DFT results

An O atom (bonded to 2 Si at 1.64 to 1.66 Å with an angle of 154°; 2.2 Å from the defect's centre; 0.5 Å into the amorphous SiO2 from the interface) at a regular Si-Si bond with added F (charge -1; 0.3 Å into the amorphous SiO2 from the interface) in a stack of SiO$_2$/Si(001) was studied in r2SCAN ΔSCF on HSE06 geometries (remark: atoms' shifts narrowly missed their lab check; one small model of the interface; the passivant doesn't stay bonded at the defect), where its O 1s chemical shift from the average binding energy in the bulk-like region of the amorphous SiO$_2$ in the absence of the defect equals -1.47 eV.

Germanium replacing aluminum adjacent to zinc replacing aluminum in corundum (alumina) (charge 0, atom: O with 2 Al at 1.84 to 1.86 Å, 1 Ge at 1.91 Å and 1 Zn at 2.26 Å, 1.9 Å from the defect) was studied in PBEsol ΔSCF on r2SCAN geometries (remark: such values missed their lab check), where its O 1s binding energy shift with respect to the pristine bulk equals -0.17 eV.

An O atom (neighbours In at 2.10 Å (which has 5 O), In at 2.11 Å (3 O), In at 2.29 Å (6 O); 2.41 Å from the defect) at an O vacancy (charge 0; the missing O was bonded to 4 In; nearest metals In at 1.7 Å, In at 2.4 Å, In at 2.5 Å, In at 2.8 Å and Zn at 3.7 Å) in non-crystalline In-Zn oxide of metal composition In:Zn = 2:1 was studied in LAK ΔSCF on r2SCAN geometries (remark: not checked against measurements; a learned potential made the glass; includes a lasting rearrangement of the glass), where its O 1s XPS binding energy shift vs. the mean over O atoms in the defect-free film equals -0.51 eV.

Within r2SCAN ΔSCF on HSE06 geometries, an O atom (bonded to 1 H at 0.96 Å, 1 Si at 1.67 Å and 1 Hf at 2.43 Å; bonded to the added H; 1.0 Å into the amorphous SiO2 from the interface) at interstitial H (charge +1; 1.3 Å into the amorphous SiO2 from the interface) in a stack of monoclinic HfO$_2$(001) slab supported on non-crystalline SiO$_2$ (remark: atoms' shifts narrowly missed their lab check; one small model of the interface) is found to have a XPS binding-energy shift of O 1s from the same atom's defect-free value of 3.36 eV.

Within LAK ΔSCF on r2SCAN geometries, an O atom (bonded to 1 Si at 1.64 Å and 2 W at 2.05 to 2.24 Å; 2.1 Å from the defect's centre; 1.3 Å outside the electrode's outer plane) at a W vacancy (in the electrode's outer plane) in a stack of amorphous SiO$_2$ film with W(110) top and bottom electrodes and 1.8 × 10¹⁴ cm⁻² of extra oxygen (remark: atoms' shifts narrowly missed their lab check; one small model of the interface; the stack has a lower, rebuilt form) is found to have a XPS binding-energy shift of O 1s from the same atom's defect-free value of -0.41 eV.

Within r2SCAN ΔSCF, aluminum replacing magnesium adjacent to a magnesium vacancy in rock-salt magnesium oxide (charge -1, atom: O with 5 Mg at 1.98 to 2.05 Å, 2.2 Å from the defect) (remark: such values missed their lab check) is found to have an O 1s binding energy shift with respect to the pristine bulk of -1.14 eV, an initial-state term of ΔE$_B$(O 1s) (defective minus perfect crystal) of -1.23 eV and a final-state contribution to the O 1s core-level shift relative to the perfect crystal of 0.09 eV.

An O atom (neighbours Zn at 1.95 Å (which has 4 O), Zn at 1.97 Å (4 O), Zn at 1.98 Å (4 O), Zn at 1.99 Å (4 O)) in amorphous Ga-Zn oxide (Ga:Zn = 1:5) (defect-free, quenched sample 4) was studied in LAK ΔSCF on r2SCAN geometries (remark: not checked against measurements; a learned potential made the glass), where its O 1s XPS binding energy shift vs. the mean over O atoms in the defect-free film equals -0.07 eV.

An O atom (neighbours Ga at 1.85 Å (which has 5 O), Zn at 1.88 Å (4 O), Zn at 1.95 Å (4 O)) in non-crystalline Ga-Zn oxide of metal composition Ga:Zn = 2:1 (defect-free quenched configuration #7) was studied in LAK ΔSCF on r2SCAN geometries (remark: not checked against measurements; a learned potential made the glass), where its O 1s XPS binding energy shift vs. the mean over O atoms in the defect-free film equals -0.84 eV.

Within r2SCAN ΔSCF, an O atom (bonded to 1 Al at 1.78 Å, 2 Mo at 2.02 to 2.15 Å and 1 La at 2.35 Å; bonded to the added La; 1.4 Å outside the electrode's outer plane) at La on Mo's site (0.6 Å outside the electrode's outer plane) in a stack of amorphous Al$_2$O$_3$ film with Mo(110) top and bottom electrodes and 6.2 × 10¹⁴ cm⁻² of extra oxygen (remark: atoms' shifts narrowly missed their lab check; one small model of the interface; the stack has a lower, rebuilt form; the shift's zero is unsure by a few tenths of an eV) is found to have an O 1s core-level shift (CLS) referenced to the average binding energy 3 to 5.5 Å from the metal in amorphous Al$_2$O$_3$ with the defect absent of -1.19 eV.

An O atom (of a hydroxyl; neighbours Ga at 1.85 Å (which has 4 O), Zn at 2.11 Å (5 O); H at 0.980 Å; 0.98 Å from the defect) at interstitial H (charge -1; as a hydroxyl; nearest metals Ga at 2.3 Å, Zn at 2.5 Å, Zn at 2.8 Å, Ga at 2.9 Å and In at 2.9 Å) in non-crystalline In–Ga–Zn oxide with [In]:[Ga]:[Zn] = 2:3:1 was studied in r2SCAN ΔSCF (remark: a learned potential made the glass; it may ionize in a larger cell; metals trap two of the electrons, and in HSE06 such forms are almost never as stable as charge +1; without the cell's charged background, about 0.2 eV higher per unit of positive charge), where its O 1s XPS binding energy shift vs. the mean over O atoms in the defect-free film equals 1.21 eV.

An O atom (neighbours Ga at 1.93 Å (which has 5 O), In at 2.13 Å (5 O), In at 2.14 Å (5 O); 2.8 Å from the defect) at an O vacancy (charge 0; the missing O was bonded to 2 In and 1 Ga; nearest metals Ga at 1.7 Å, In at 1.9 Å, In at 2.4 Å, In at 3.0 Å and Ga at 3.1 Å) in amorphous In-Ga oxide (In:Ga = 2:1) was studied in r2SCAN ΔSCF (remark: not checked against measurements; a learned potential made the glass), where its O 1s XPS binding energy shift vs. the mean over O atoms in the defect-free film equals -0.27 eV.

Within HSE06 ΔSCF on r2SCAN geometries, an O atom (neighbours Ga at 1.94 Å (which has 4 O), In at 2.22 Å (5 O), In at 2.22 Å (5 O), In at 2.30 Å (6 O); 1.67 Å from the defect) at an O vacancy (charge +2; the missing O was bonded to 2 In, 1 Ga and 1 Zn; nearest metals In at 2.0 Å, Ga at 2.1 Å, In at 2.6 Å, Zn at 2.8 Å and Zn at 3.2 Å) in non-crystalline In–Ga–Zn oxide with [In]:[Ga]:[Zn] = 3:1:2 (remark: not checked against measurements; a learned potential made the glass; includes a lasting rearrangement of the glass; without the cell's charged background, about 0.2 eV higher per unit of positive charge) is found to have an O 1s XPS binding energy shift vs. the mean over O atoms in the defect-free film of 0.81 eV.

An O atom (bonded to 3 Hf at 2.02 to 2.13 Å; 1.8 Å from the defect's centre; 3.3 Å into the amorphous HfO2 from the interface) at an O vacancy (charge +2; 4.2 Å into the amorphous HfO2 from the interface) in a stack of amorphous HfO2 on monolayer MoS2 was studied in PBEsol ΔSCF on HSE06+D3(BJ) geometries (remark: atoms' shifts narrowly missed their lab check; one small model of the interface), where its O 1s chemical shift from the average binding energy in the bulk-like region of the amorphous HfO$_2$ in the absence of the defect equals 0.84 eV, its initial-state (IS) core-level shift ΔE$_{IS}$ of O 1s, with the mean binding energy inside the defect-free amorphous HfO$_2$ taken as zero equals 0.85 eV and its screening contribution to the O 1s binding-energy shift with respect to the average inside the a-HfO$_2$ without the defect equals -0.01 eV.

Pd on Ga's site in beta-Ga2O3 [C2/m] (charge +1, on the Ga site with 6 O at 1.94 to 2.07 Å, atom: O with 2 Ga at 1.86 to 1.97 Å and 1 Pd at 1.99 Å, 2.0 Å from the defect) was studied in PBEsol ΔSCF on r2SCAN geometries (remark: such values missed their lab check), where its O 1s BE shift referenced to the same crystallographic site in the pristine host equals 0.59 eV and its O 1s core-level shift with respect to the site-averaged pristine bulk value equals 0.37 eV.

Within HSE06 ΔSCF, an O atom (bonded to 2 Ge at 1.75 to 1.78 Å with an angle of 135°; 3.6 Å from the defect's centre; 0.8 Å into the amorphous GeO2 from the interface) at a Ge dangling bond (backed by three Ge) (charge -1; 1.3 Å into the Ge from the interface) in a stack of GeO2 on Ge(001) (remark: atoms' shifts narrowly missed their lab check; one small model of the interface) is found to have an O 1s chemical shift from the average binding energy in the bulk-like region of the amorphous GeO$_2$ in the absence of the defect of -1.60 eV.

An O atom (in C3H7O; bonded to C, and to 2 Zn of the surface) of the adsorbed product of the step Ti(OiPr)4 → Ti(OiPr)3* + OiPr* on bare wurtzite ZnO(10-10) (coverage 0.75 per nm²) was studied in PBEsol ΔSCF on r2SCAN+rVV10 geometries (remark: not checked against measurements; the product may have lower forms), where its O 1s XPS chemical shift vs. O bonded to C and Ti in gaseous Ti(O-i-Pr)4 equals -0.57 eV.

Within HSE06 ΔSCF on r2SCAN geometries, an O atom (of a hydroxyl; neighbours In at 2.25 Å (which has 6 O), In at 2.25 Å (6 O), In at 2.63 Å (6 O); H at 0.972 Å; 0.97 Å from the defect) at interstitial H (charge +1; as a hydroxyl; nearest metals Ga at 2.5 Å, In at 2.5 Å, In at 2.6 Å, In at 2.6 Å and In at 3.1 Å) in non-crystalline In-Ga oxide of metal composition In:Ga = 3:1 (remark: a learned potential made the glass; without the cell's charged background, about 0.2 eV higher per unit of positive charge) is found to have an O 1s XPS binding energy shift vs. the mean over O atoms in the defect-free film of 1.53 eV.

An O atom (neighbours Zn at 1.91 Å (which has 4 O), In at 2.06 Å (5 O), In at 2.19 Å (4 O); 3.68 Å from the defect) at an O vacancy holding one H (charge -1; as H on metal; the missing O was bonded to 3 In and 1 Zn; nearest metals In at 1.9 Å, Zn at 2.2 Å, In at 2.3 Å, In at 2.5 Å and Ga at 3.2 Å) in amorphous In-Ga-Zn oxide (In:Ga:Zn = 4:1:1) was studied in r2SCAN ΔSCF (remark: not checked against measurements; a learned potential made the glass; it may ionize in a larger cell; metals trap two of the electrons, and in HSE06 such forms are almost never as stable as charge +1; without the cell's charged background, about 0.2 eV higher per unit of positive charge), where its O 1s XPS binding energy shift vs. the mean over O atoms in the defect-free film equals -0.92 eV.

An O atom (neighbours Ga at 1.89 Å (which has 5 O), Ga at 1.91 Å (5 O), In at 2.11 Å (5 O)) in amorphous In-Ga oxide (In:Ga = 1:2) (defect-free, quenched sample 5) was studied in r2SCAN ΔSCF (remark: not checked against measurements; a learned potential made the glass), where its O 1s XPS binding energy shift vs. the mean over O atoms in the defect-free film equals -0.13 eV.

Within LAK ΔSCF on r2SCAN geometries, an O atom (of a hydroxyl; neighbours Zn at 2.04 Å (which has 4 O), Ga at 2.15 Å (5 O), In at 2.31 Å (5 O); H at 0.967 Å; 0.97 Å from the defect) at interstitial H (charge -1; as a hydroxyl; nearest metals Zn at 2.5 Å, Zn at 2.6 Å, Ga at 2.7 Å, In at 2.7 Å and In at 2.8 Å) in non-crystalline In–Ga–Zn oxide with [In]:[Ga]:[Zn] = 5:1:6 (remark: a learned potential made the glass; it may ionize in a larger cell; metals trap two of the electrons, and in HSE06 such forms are almost never as stable as charge +1; includes a lasting rearrangement of the glass; without the cell's charged background, about 0.2 eV higher per unit of positive charge) is found to have an O 1s XPS binding energy shift vs. the mean over O atoms in the defect-free film of 1.66 eV.

Within HSE06 ΔSCF, an O atom (bonded to 2 Al at 1.82 to 1.84 Å and 1 Ga at 1.91 Å; 3.7 Å from the defect's centre; 0.9 Å into the amorphous Al2O3 from the interface at the Ga face (0001) of Al0.25Ga0.75N) at interstitial H (charge +1; 0.7 Å into the amorphous Al2O3 from the interface at the Ga face (0001) of Al0.25Ga0.75N) in a stack of Al$_{0.25}$Ga$_{0.75}$N(0001)–Al$_2$O$_3$ interface structure (remark: atoms' shifts narrowly missed their lab check; one small model of the interface; the glass has partly ordered; a bond of the stack has broken) is found to have an O 1s chemical shift from the average binding energy in the bulk-like region of the amorphous Al$_2$O$_3$ in the absence of the defect of 0.49 eV.

Within PBEsol ΔSCF on r2SCAN+rVV10 geometries, an O atom (in C4H13HfN2O; bonded to H and Hf, and to Zr of the surface) of the adsorbed product of the step O-Hf(NMe2)3* + H2O → O-Hf(NMe2)2(OH)* + HNMe2 (earlier: Hf(NMe2)4 binds at O-H and loses NMe2 as HNMe2) on ZrO$_2$($\bar{1}$11) (monoclinic, hydroxylated, bridging OH at 4.5 nm⁻²) (surface coverage 0.75 nm⁻²) (remark: not checked against measurements; the product may have lower forms) is found to have an oxygen 1s core-electron binding energy shift (ΔCEBE) from O bonded to 2 H in gaseous H$_2$O of -3.06 eV.

Within HSE06 ΔSCF, an O atom (bonded to 2 Si at 1.61 to 1.62 Å with an angle of 136°; 6.1 Å into the amorphous SiO2 from the interface) in a stack of amorphous-SiO$_2$/β-Ga$_2$O$_3$(001) stack (remark: atoms' shifts narrowly missed their lab check; one small model of the interface; includes this model's interface dipole) is found to have an O 1s binding energy shift with respect to the average peak position within the β-Ga$_2$O$_3$ of 1.06 eV.

Within PBEsol ΔSCF on r2SCAN+rVV10 geometries, an O atom (in C3HCoNO4; bonded to N, and to Si of the surface) of reacted Co(CO)3(NO) (turned into C3HCoNO4 (with H from the slab, on Si)) on Si(100)-(2×1), with one OH and one H on each dimer, and every OH on the same side of the row (coverage 0.85 per nm²) (remark: not checked against measurements; the surface is metastable, as it has a lower form; other products may be lower; less sure, as electrons probably drifted into a level that the hole pulls down) is found to have an O 1s binding energy shift relative to O bonded to N in gas-phase Co(CO)$_3$(NO) of -3.85 eV.

Within PBEsol ΔSCF on r2SCAN geometries, indium replacing gallium adjacent to oxygen replacing nitrogen in wurtzite gallium nitride (charge +1, atom: O with 3 Ga at 2.00 to 2.02 Å and 1 In at 2.17 Å, part of the defect) (remark: such values missed their lab check) is found to have an O 1s binding energy minus that of oxygen substituting for nitrogen in charge state +1 of -0.08 eV.

An O atom (neighbours Zn at 1.95 Å (which has 4 O), In at 2.06 Å (5 O), In at 2.11 Å (6 O), Zn at 2.25 Å (4 O); 2.61 Å from the defect) at an O vacancy with one H 2.1 Å away (charge -1; as H on metal; the missing O was bonded to 2 In and 2 Zn; the metals nearest to the vacant site are Zn at 1.7 Å, In at 2.0 Å, Zn at 2.3 Å, In at 2.6 Å and Zn at 2.6 Å) in amorphous In-Zn oxide (In:Zn = 1:3) was studied in r2SCAN ΔSCF (remark: not checked against measurements; a learned potential made the glass; it may ionize in a larger cell; metals trap two of the electrons, and in HSE06 such forms are almost never as stable as charge +1; without the cell's charged background, about 0.2 eV higher per unit of positive charge), where its O 1s XPS binding energy shift vs. the mean over O atoms in the defect-free film equals -0.06 eV.

Within r2SCAN ΔSCF on HSE06 geometries, an O atom (bonded to 4 Al at 1.84 to 2.15 Å; 2.8 Å from the defect's centre; 3.2 Å into the amorphous Al2O3 from the interface) at In on Al's site (charge 0; 1.4 Å into the amorphous Al2O3 from the interface) in a stack of Al$_2$O$_3$ on InGaZnO$_4$ (both amorphous) (remark: atoms' shifts narrowly missed their lab check; one small model of the interface; includes a wider rearrangement of the stack; atoms move off their sites) is found to have a XPS binding-energy shift of O 1s from the same atom's defect-free value of 0.29 eV.

An O atom (bonded to O, and to Ge of the surface; one of 2 alike) of intact adsorbed O2 on clean Ge(100)-p(2×2) with buckled dimers (surface coverage 0.78 nm⁻²) was studied in r2SCAN ΔSCF on r2SCAN+rVV10 geometries (remark: not checked against measurements; at best metastable, as a reacted form is lower; less sure, as electrons probably drifted into a level that the hole pulls down), where its oxygen 1s core-electron binding energy shift (ΔCEBE) from O bonded to 2 H in gaseous H$_2$O equals -4.19 eV and its core-hole screening part of the O 1s CLS relative to O coordinated to 2 H in an isolated H$_2$O molecule equals -5.05 eV.

Within PBEsol ΔSCF on r2SCAN geometries, an O atom (bonded to 2 Hf at 2.01 to 2.04 Å and 1 Ti at 2.14 Å; 3.0 Å from the defect's centre; 2.1 Å into the monoclinic HfO2(010) from the electrode's outer plane) at Al on Hf's site (3.3 Å into the monoclinic HfO2(010) from the electrode's outer plane) in a stack of monoclinic HfO2(010) between TiN(001) electrodes (remark: atoms' shifts narrowly missed their lab check; one small model of the interface; the stack has a lower, rebuilt form) is found to have a XPS binding-energy shift of O 1s from the same atom's defect-free value of -0.71 eV, an O 1s binding-energy shift excluding final-state screening, vs. the same atom with no defect of -0.62 eV and a final-state contribution to the O 1s core-level shift relative to the same atom without the defect of -0.09 eV.

An O atom (in C4H10AlO; bonded to C and Al, and to Pt of the surface) of the adsorbed product of the step AlMe2(OiPr) → AlMe(OiPr)* + Me* on bare Pt(111) (coverage 0.94 per nm²) was studied in PBEsol ΔSCF on r2SCAN+rVV10 geometries (remark: not checked against measurements; the program warned about the relaxation's electronic state; the product may have lower forms), where its core-level O 1s binding-energy shift (relative to O bonded to C and Al in gaseous AlMe2(OiPr), after adding the adsorbate-free surface's work function) equals -0.40 eV.

Within PBEsol ΔSCF on HSE06 geometries, an O atom (bonded to 3 Al at 1.79 to 1.98 Å; 2.0 Å from the defect's centre; 2.5 Å into the amorphous Al2O3 from the interface) at an O vacancy (charge +2; 3.8 Å into the amorphous Al2O3 from the interface) in a stack of Al$_2$O$_3$/Si(001) (remark: atoms' shifts narrowly missed their lab check; one small model of the interface; includes a wider rearrangement of the stack; an unsure alignment; a final state kept from drawing electrons into an empty level) is found to have an O 1s chemical shift from the average binding energy in the bulk-like region of the amorphous Al$_2$O$_3$ in the absence of the defect of 0.44 eV, an initial-state (IS) core-level shift ΔE$_{IS}$ of O 1s, with the mean binding energy inside the defect-free amorphous Al$_2$O$_3$ taken as zero of 0.82 eV and a screening contribution to the O 1s binding-energy shift with respect to the average inside the a-Al$_2$O$_3$ without the defect of -0.38 eV.

An O atom (neighbours Zn at 1.95 Å (which has 4 O), Zn at 1.98 Å (3 O), Ga at 2.00 Å (4 O), Zn at 2.10 Å (4 O); 2.28 Å from the defect) at an O vacancy (charge 0; the missing O was bonded to 2 Ga and 2 Zn; nearest metals Ga at 1.5 Å, Zn at 1.5 Å, Ga at 1.9 Å, Zn at 2.9 Å and Ga at 3.5 Å) in amorphous Ga-Zn oxide (Ga:Zn = 1:2) was studied in HSE06 ΔSCF on r2SCAN geometries (remark: not checked against measurements; a learned potential made the glass), where its O 1s XPS binding energy shift vs. the mean over O atoms in the defect-free film equals -0.52 eV.